Simulation summary

bare monoclinic ZrO2(-111), ordered monolayer of the sulfonic acid C12H26O3S (R-SO3H → RSO3* + H*, R = dodecyl, H* on a surface anion), 2.25 molecules per nm², 1 per cell
functional: optB88-vdW on rev-vdW-DF2 geometries
remark: this kind of calculation missed its lab check; such changes were mostly too negative
ΔΦ (vacuum level shift, no band bending): -1.08 eV

clean Ta(110), ordered monolayer of the carboxylic acid C13H26O2 (R-COOH → RCOO* + ½ H2, R = dodecyl), 4.35 molecules per nm², 1 per cell
functional: rev-vdW-DF2
remark: this kind of calculation missed its lab check; such changes were mostly too negative; a carboxylate has bent over, and binds through its carbon too
WF shift vs. uncoated substrate: -1.65 eV

SiO₂(0001) (α-quartz, 9.7 geminal SiOH/nm²), ordered monolayer of the aminosilane C22H49NSi (O-H* + R-SiMe2(NMe2) → O-SiMe2R* + HNMe2, R = octadecyl), 1.95 molecules per nm², 2 per cell
functional: BEEF-vdW on rev-vdW-DF2 geometries
remark: this kind of calculation missed its lab check; such changes were mostly too negative
ΔΦ (vacuum level shift, no band bending): -0.89 eV

bare Au(111), ordered monolayer of the thiol C10H5F17S (R-SH → RS* + ½ H2, R = 1H,1H,2H,2H-perfluorodecyl), 2.29 molecules per nm², 1 per cell
functional: BEEF-vdW on rev-vdW-DF2 geometries
remark: this kind of calculation missed its lab check; without the metal adatoms that real thiolates bind; such changes were mostly too negative; without the herringbone reconstruction
WF shift vs. uncoated substrate: -0.05 eV